Simulation summary

We ran RPBE//r2SCAN+rVV10 on the removal of one surface atom as SiH2(g) on Si(100)-(2×1):H (one H on each dimer atom) after adsorbing 1.7 HCl per nm² (1.18 nm² surface cell) (remark: not checked against measurements; a rebuilt layer, which a real surface needn't reach; an upper bound) and found that its removal energy (at the easiest site found, with any ligands taken from the surface) is 3.78 eV. We ran r2SCAN-D4//ωB97X-D3(BJ) on the gas-phase dissociative electron attachment e⁻ + GaCl3(NMe3) → GaCl2(NMe3)⁻ + Cl (remark: not checked against measurements) and found that its thermochemical threshold energy at 0 K is 2.37 eV. When a gain peak (mostly the antisymmetric N-C stretch of CH3 bonded to N) in the infrared difference spectrum (after less before, reacting groups only, field normal to the surface, 20 cm-1 line width) of the step N-H* + HfCp(NMe2)3 → N-Hf(C5H5)(NMe2)2* + HNMe2 on β-Si3N4(0001) with 6.0 NH2 and 6.0 NH per nm² (1.5 nm² cell) is calculated with r2SCAN+rVV10 (remark: not checked against measurements; the product may have lower forms), the infrared intensity gained (per cell, as that of one line of the same height) is 25 km/mol. When C substituting for O in beta-Ga₂O₃ in C2/m (3-fold O site with 2 tetrahedral Ga neighbors, q = +4, C relaxes off-site into a C_i–V_O-like configuration) is calculated with DFT-r2SCAN (remark: rough, as a distortion around the defect is nearly unstable), the stretching force constant between C and O (the nearest O among the neighbors of C and of its starting site) is 50.5 eV/Å², the stretching force constant between C and O (the 2nd nearest O among the neighbors of C and of its starting site) is 20.4 eV/Å², the stretching force constant between C and Ga (the nearest Ga among the neighbors of C and of its starting site) is 8.3 eV/Å², the stretching force constant between C and Ga (the 2nd nearest Ga among the neighbors of C and of its starting site) is 3.7 eV/Å² and the stretching force constant between C and Ga (the 3rd nearest Ga among the neighbors of C and of its starting site) is 0.3 eV/Å². When a Zn-on-Ga antisite paired with a vacancy on the O sublattice in monoclinic InGaZnO₄ in P2/m (Ga and Zn ordered in rows, charge -1, on the O site with 2 Ga at 1.88 to 2.15 Å and 2 Zn at 1.97 Å, atom: Ga with 5 O at 1.86 to 2.20 Å, 3.3 Å from the defect) is calculated with HSE06 ΔSCF on r2SCAN geometries (remark: such values missed their lab check, which had only other elements), the core-level Ga 2p binding-energy shift (relative to the perfect crystal) is -0.51 eV. When Ir interstitial in a-HfSiO₄ (charge state q = -1, electron chemical potential at midgap, average over the cells' most stable sites) is calculated with DD-PBE0 on r2SCAN geometries (remark: not checked against measurements; a learned potential made the glass), the solution energy (against a free Ir atom) is -1.90 eV. When the reaction Hf* + F* + Htfac(g) → Hf(tfac)* + HF(g) (tfac = trifluoroacetylacetonate) at a top Hf atom (originally bonded to 6 F) on HfF₄ (100) surface (1.52 nm² surface cell) is calculated with ωB97M-V//r2SCAN+rVV10 (remark: not checked against measurements), the reaction energy of the ligand's uptake is -1.10 eV. When the decomposition of surface-bound CH₂C(O)CHNCH₂O to surface-bound CH₂NCHC(CH₂)O and oxygen adatom on Cu(111) is calculated with r2SCAN+rVV10//rev-vdW-DF2 (remark: the same calculation in rev-vdW-DF2 missed its lab check), the activation barrier from the adsorbed reactant is 0.79 eV. We ran HISS on Cd substituting for Al in α-Al₂O₃ in R-3c (μ_tot(q = 0) = 1 μB, μ_tot(q = -1) = 0 μB) (remark: this method missed its lab check) and found that its transition level above valence band (0/-1) is 1.59 eV and its transition level below conduction band (0/-1) is 7.86 eV. When an isolated pair of neutral Ca and Mo atoms (lowest electronic state found, head-on collision, by centre-of-mass energy) is calculated with scalar-relativistic PBE0 (remark: not checked against measurements), the distance of closest approach (at 1000 eV) is 0.570 Å and the distance of closest approach (at 3000 eV) is 0.3906 Å. When gaseous W(NH2)5 is calculated with ωB97M-V//PBE0-D3(BJ), the ground-state spin multiplicity is 2. We ran RPBE on regular indium-oxygen bond near the interface of amorphous Al₂O₃ on amorphous InGaZnO₄ (3.3 Å into the amorphous InGaZnO4 from interface 2, total charge 0, reaction: In-O + HF → In-F + H-O) (remark: one path at one site in one model; more than one step, with one saddle converged; not checked against measurements) and found that its reverse barrier is 0.81 eV.